Simulation summary

Calculations on a neutral Pd vacancy defect (next to 6 Nb and 6 Pd) in tetragonal Nb4Pd5 (I4/mmm, tetragonal) (in the niobium-rich limit, using a cell of 27 atoms) with PET-MAD-S 1.6 (machine-learned potential) yield a defect formation energy of 1.63 eV.

With DFT (PBEsol), we obtain for S substituting for O (next to 3 Ni) in monoclinic Ni3Zn2O8 (C2/m, monoclinic) (12.5% S-doped) (remark: doubtful: the moment doesn't fit the electron count, so bands are partly filled on this k-mesh) a net spin magnetic moment per cell of 0.839 Bohr magnetons and a maximum local spin moment of 0.425 Bohr magnetons.

Calculations on monoclinic Zr3TaSe8 (C2/m, monoclinic) with rVV10 yield a formation energy from the elements of -1.15 eV/atom.

Calculations on Nb substituting for Pa in PaO2 (Fm-3m) (1 in 8) with DFT (PBEsol) yield a length of lattice vector a of 5.347 Å, a ⟨dNN⟩ (dopant site, 8-fold coordination) of 2.287 Å and a volume change per atom of -2.475 %.

With mBEEF, we obtain for triclinic SnPt3S5Te3 (P1, triclinic) a mean density of states in a window of roughly ±0.4 eV centred on EF of 0.196 states/eV per atom.

With r2SCAN meta-GGA, we obtain for Zr substituting for Hf (site 1 of 3) in tetragonal Hf5RuZn4 (P4/mmm, tetragonal) (on 1 of 20 sublattice sites) a substitution energy E_sub of -0.19 eV.

Calculations on a neutral Ge-on-I antisite defect (site 1 of 2) in monoclinic Sr4GeTeI2 (P2/m, monoclinic) (32 atoms per supercell) with DFT (PBEsol) (remark: doubtful: the moment doesn't fit the electron count, so bands are partly filled on this k-mesh) yield a net spin magnetic moment per cell of 1.946 Bohr magnetons and a maximum local spin moment of 0.491 Bohr magnetons.

Calculations on a (110)-oriented surface of tetragonal Zr2MnRh (P4/mmm, tetragonal) (thickness t = 9.0 Å) with HISS yield a magnetic moment per atom of 0.62 μ_B/atom.

Calculations on monoclinic Li4MgCdCo2N4 (Pm, monoclinic) with HSE06 hybrid DFT (remark: not the ground state) yield a formation energy from the elements of -0.29 eV/atom.

With DFT (PBEsol), we obtain for a neutral O vacancy defect (next to 2 Co) in tetragonal Ba2LaCo2TaO8 (P4/mmm, tetragonal) (28-atom cell, chemical potentials of the pure elements) a defect formation energy of 3.97 eV.

Calculations on Zn substituting for Al in cubic PdAl (P213, cubic) (on 1 of 16 sublattice sites) with DFT (PBEsol) yield a mean density of states in a window of roughly ±0.4 eV centred on EF of 0.302 states/eV per atom.

Calculations on Zr substituting for Sr (site 1 of 2) in rhombohedral Sr2IrZn (R3m, rhombohedral) (on 1 of 14 sublattice sites) with HSE06 hybrid DFT (remark: doubtful: it includes the strain energy of another functional's geometry) yield a substitution energy E_sub of 0.29 eV.

Calculations on a neutral Al vacancy in BaAu2AlSn (P4/nmm) (30-atom cell, from the pure elements) with HSE06 hybrid DFT (remark: doubtful: it includes the strain energy of another functional's geometry) yield a defect formation energy of 1.11 eV.

Calculations on Sn substituting for As (site 6 of 6) in monoclinic In2Ga2PAs3 (Pm, monoclinic) (on 1 of 12 sublattice sites) with DFT (PBEsol) yield a substitution energy E_sub of 1.26 eV.

With r2SCAN meta-GGA, we obtain for Se substituting for Sb in Zn2Si2As3Sb (C2) (1 in 4) a length of lattice vector a of 12.43 Å, a unit cell dimension b of 5.659 Å, a lattice parameter c of 5.747 Å, a ⟨dNN⟩ (dopant site, 4-fold coordination) of 2.536 Å and a volume change per atom of -0.751 %.

Calculations on Zn substituting for Se (site 2 of 2) in gamma-InSe (on 1 of 14 sublattice sites) with PET-OMat-S+D3(BJ) (machine-learned potential) yield a substitution energy E_sub of 2.74 eV.